Calculations on the neutral point defect V_Hf in a sheet of HfSeTe (supercell of 36 atoms at an in-plane biaxial strain of +4.8%) with WC yield an E_vac − EF of 5.65 eV.